Computed values

LT-TiPtGe, -1.2% biaxial strain in the (110) plane
functional: PET-OMat-S (machine-learned potential)
atomic volume: 17.7 Å^3/atom

Au3PO4 [I-42m]
functional: DFT-PBEsol
atomic volume: 14.3 Å^3/atom

MgTiCdGa [Pmmm], -0.5% biaxial strain in the (010) plane
functional: vdW-DF2
atomic volume: 19.2 Å^3/atom

Sn5Si8C [R3m]
functional: DFT (LDA)
atomic volume: 22.5 Å^3/atom